{"formula": "NaHgBi", "sg": "F4̄3m", "xc": "r²SCAN", "net moment [μB/atom]": 0.00}
{"formula": "BaAl₂Ge₂O₈", "sg": "P3̄1c", "case": "temperature: 300", "xc": "r²SCAN", "lattice thermal conductivity in its best direction at 300 K by the Boltzmann equation in r2SCAN [W/(m K)]": 4.67, "mean lattice thermal conductivity with one isotope of each element at 300 K by the Boltzmann equation in r2SCAN [W/(m K)]": 3.73, "share of the heat-carrying phonons' scattering that is by four-phonon collisions at 300 K by the Boltzmann equation in r2SCAN [%]": 8, "free path beyond which half of the heat is carried at 300 K by the Boltzmann equation in r2SCAN [nm]": 7.1}
{"formula": "Tl₄BS₃I", "sg": "Cm", "xc": "r²SCAN", "energy of formation [eV/atom]": -0.52}
{"formula": "magnesium potassium phosphate (KMgPO₄)", "sg": "Pna2₁", "xc": "r²SCAN+rVV10", "net moment [μB/atom]": 0.00}
{"formula": "LiTlCdO₃", "sg": "Imm2", "xc": "r²SCAN, of the electrons alone", "refractive index": 2.431, "birefringence": 0.147}
{"formula": "Li3CuCl4", "sg": "I4/mmm", "xc": "r²SCAN+rVV10", "remark": "or more", "hole mass in the heaviest direction [mₑ]": 50}
{"formula": "Ba₃Pt₂Bi₃", "sg": "Cm", "xc": "r²SCAN", "density [g/cm³]": 8.46, "energy above competing phases [meV/atom]": 38, "cohesive energy [eV/atom]": 3.94, "states at Fermi level [per eV per atom]": 0.63}
{"formula": "β-magnesium dihydride", "sg": "Pa3̄", "xc": "HSE06", "theoretical band gap [eV]": 3.60}
{"formula": "Pd₂ZnSb", "sg": "Fm3̄m", "xc": "anisotropic Eliashberg theory in PBEsol", "superconducting temperature by anisotropic Eliashberg theory [K]": 2.3}
{"formula": "CuAu₄", "sg": "I4/m", "xc": "r²SCAN", "volume [Å³/atom]": 16.5}
{"formula": "VMoO₅(OH)", "sg": "P1", "xc": "r²SCAN", "energy of formation [eV/atom]": -2.02}
{"formula": "B₄N₄Te₃", "sg": "P2", "xc": "r²SCAN", "net moment [μB/atom]": 0.00}
{"formula": "magnesium indium selenide (MgIn₂Se₄)", "sg": "Fd3̄m", "xc": "r²SCAN+rVV10", "net moment [μB/atom]": 0.00}
{"formula": "Hf2C", "sg": "P-3m1", "xc": "PBEsol", "ratio of the highest to the lowest resistivity by direction": 2.14, "phonon-limited resistivity at 300 K along the best direction [μΩ cm]": 19.16, "resistivity at 300 K of a square wire 8 nm wide [μΩ cm]": 31.6}
{"formula": "TiNbSbO₆", "sg": "P2₁/c", "xc": "an independent-particle absorption spectrum (r²SCAN, shifted to HSE06's gap)", "birefringence at 589 nm": 0.234, "refractive index at 589 nm": 2.64, "theoretical height of the onset of absorption above the band gap [eV]": 0.15}
{"formula": "NaOH·H2O", "sg": "Pc", "xc": "HSE06", "theoretical band gap [eV]": 6.09}
{"formula": "RbCdAs₃O₆", "sg": "Ama2", "xc": "r²SCAN", "theoretical least direct gap [eV]": 3.05}
{"formula": "ZrB₆", "sg": "Pm3̄m", "xc": "r²SCAN", "energy of formation [eV/atom]": -0.07}
{"formula": "TlScS₂", "sg": "R3̄m", "xc": "r²SCAN+rVV10", "energy of formation [eV/atom]": -1.60}
{"formula": "K2CeBr6", "sg": "P-31m", "xc": "r²SCAN+rVV10", "density [g/cm³]": 3.39, "energy above competing phases [meV/atom]": 59, "cohesive energy [eV/atom]": 3.52}
{"formula": "1T-Li₂NiO₂", "xc": "r²SCAN", "energy of formation [eV/atom]": -1.65}
{"formula": "NaAgAu2", "sg": "P4/mmm", "xc": "r²SCAN", "density [g/cm³]": 12.22, "cohesive energy [eV/atom]": 2.88, "states at Fermi level [per eV per atom]": 0.263}
{"formula": "yttrium oxytungstate (Y₂WO₆)", "sg": "P2₁2₁2₁", "xc": "HSE06", "theoretical least direct gap [eV]": 4.86}
{"formula": "LaCd", "sg": "Pmma", "xc": "PBEsol", "net moment [μB/atom]": 0.00}